First-principles data

* V3Si2Ge4 (space group C2, no. 5): MACE-MPA-0 (machine-learned potential) aggregate shear-wave velocity VS 4.234 km/s, θD from elastic constants 579.9 K
* AgCd2GaSe2S2 (space group Fmm2, no. 42): MACE-MPA-0 (machine-learned potential) aggregate shear-wave velocity VS 1.760 km/s, θD from elastic constants 198.8 K
* K2CaHfS4 (space group P2/m): PBEsol aggregate shear-wave velocity VS 2.845 km/s, θD from elastic constants 326.1 K
* ordered Sr0.5Ca0.5Sn2Se3 (space group C2/m, no. 12): PET-OMAD-S (machine-learned potential) aggregate shear-wave velocity VS 2.094 km/s, θD from elastic constants 231.4 K
* La2CoRhSi6 (space group Amm2): MACE-MPA-0 (machine-learned potential) aggregate shear-wave velocity VS 3.321 km/s, θD from elastic constants 423.4 K
* ordered In0.5Ga0.5VO4 (space group C2/m, no. 12): PET-OMAD-S (machine-learned potential) aggregate shear-wave velocity VS 3.266 km/s, θD from elastic constants 465.8 K
* ordered Mg0.5Zn0.5Y2O4 (space group F-43m, no. 216): optPBE-vdW aggregate shear-wave velocity VS 3.652 km/s, θD from elastic constants 495.2 K
* Zr2AlB6 (space group R-3m): PET-OMAD-S (machine-learned potential) aggregate shear-wave velocity VS 5.803 km/s, θD from elastic constants 893.2 K